PET-OMAD-S (machine-learned potential) run on ordered In0.5Al0.5Ge (P4/mmm) (remark: doubtful: it relaxed to a cell whose proportions differ from the given one's by over 8%) finished: formation enthalpy = 0.1 eV atom⁻¹